Simulation summary

r2SCAN gives CrLi2O3 (#70) a crystallographic density D_x of 3.79 g/cc, an energy relative to competing phases of 17 meV/atom and an E_coh of 4.79 eV/atom. r2SCAN+rVV10 predicts that La(OH)Se·2H2O (#38) has a crystallographic density D_x of 3.72 g/cc, an energy relative to competing phases of 28 meV/atom and an E_coh of 4.22 eV/atom. r2SCAN gives TiFe3Co8Al4 (Pm-3m) a crystallographic density D_x of 7.13 g/cc, an energy relative to competing phases of 12 meV/atom, an E_coh of 4.86 eV/atom and a D(E_F) of 0.16 per eV per atom. r2SCAN predicts that Pt4RbSn4 (#87) (spin polarisation off) has a crystallographic density D_x of 10.15 g/cc, an E_coh of 4.57 eV/atom and a D(E_F) of 0.16 per eV per atom. r2SCAN predicts that CaSbSr (#139) has a crystallographic density D_x of 3.99 g/cc, an energy relative to competing phases of -45 meV/atom and an E_coh of 3.26 eV/atom. r2SCAN predicts that CaPdSr (#160) has a crystallographic density D_x of 3.67 g/cc, an E_coh of 3.07 eV/atom and a D(E_F) of 0.394 per eV per atom. r2SCAN+U predicts that NiAs-type MnO (P63/mmc) has a crystallographic density D_x of 5.34 g/cc and an energy relative to competing phases of 106 meV/atom. In experiments on MnO (Fm-3m), the density is 5.44 g/cm³ (given as specific gravity). r2SCAN+rVV10 gives KCaBr3 (Pnma) a crystallographic density D_x of 3.27 g/cc, an energy relative to competing phases of 9 meV/atom and an E_coh of 3.71 eV/atom. r2SCAN gives ordered PtIn0.8Al1.2 (#139) a crystallographic density D_x of 9.31 g/cc, an energy relative to competing phases of 31 meV/atom, an E_coh of 4.78 eV/atom and a D(E_F) of 0.37 per eV per atom. r2SCAN+rVV10 predicts that ClGd2O4Sb (#139) has a crystallographic density D_x of 6.82 g/cc, an energy relative to competing phases of 63 meV/atom and an E_coh of 5.94 eV/atom. r2SCAN predicts that AgFe3Se5 (#20) has a crystallographic density D_x of 5.09 g/cc and an E_coh of 3.59 eV/atom. r2SCAN+U gives Al2Mg9Ni4O16 (#123) a crystallographic density D_x of 4.39 g/cc. r2SCAN+U predicts that CuCoMnF6 (Pc) has a crystallographic density D_x of 4.49 g/cc and an energy relative to competing phases of 18 meV/atom. r2SCAN+rVV10 predicts that PdBrCl (P3m1) has a crystallographic density D_x of 4.83 g/cc, an energy relative to competing phases of 24 meV/atom and an E_coh of 2.94 eV/atom. PBE gives Fe3NaO5 (#9) a crystallographic density D_x of 3.51 g/cc, an energy relative to competing phases of 13 meV/atom and an E_coh of 4.87 eV/atom. r2SCAN+rVV10 gives BiCsTe4 (#125) a crystallographic density D_x of 6.13 g/cc, an energy relative to competing phases of 62 meV/atom and an E_coh of 2.65 eV/atom. PBE gives BeCs4EuTe4 (#23) a crystallographic density D_x of 4.27 g/cc, an energy relative to competing phases of 34 meV/atom and an E_coh of 2.82 eV/atom. r2SCAN gives O6PbRu2Sr (#139) a crystallographic density D_x of 8.02 g/cc, an energy relative to competing phases of 62 meV/atom, an E_coh of 5.00 eV/atom and a D(E_F) of 0.22 per eV per atom. r2SCAN gives BaLa4PtSi4 (Cmcm) a crystallographic density D_x of 6.07 g/cc, an energy relative to competing phases of 57 meV/atom, an E_coh of 5.02 eV/atom and a D(E_F) of 0.56 per eV per atom. PBE predicts that CsF3Fe (#44) has a crystallographic density D_x of 4.28 g/cc, an energy relative to competing phases of 69 meV/atom and an E_coh of 4.11 eV/atom. PBE gives Ba4PtBi2 (I-42d) a crystallographic density D_x of 6.79 g/cc, an energy relative to competing phases of 52 meV/atom and an E_coh of 3.45 eV/atom. r2SCAN predicts that Cr4CuS8V (#156) has a crystallographic density D_x of 3.99 g/cc and an E_coh of 4.27 eV/atom. r2SCAN+U gives Ca3Fe3O8 (P2/m) a crystallographic density D_x of 4.29 g/cc, an energy relative to competing phases of 36 meV/atom and a D(E_F) of 0.11 per eV per atom. r2SCAN+U gives SrFe2O4 (P21/c) a crystallographic density D_x of 4.33 g/cc and an energy relative to competing phases of 2 meV/atom.